First-principles data

ordered Sc0.625Ga0.375N in Pmmm, #47 was studied in evGW@r²SCAN, where its calculated energy band gap equals 1.88 eV.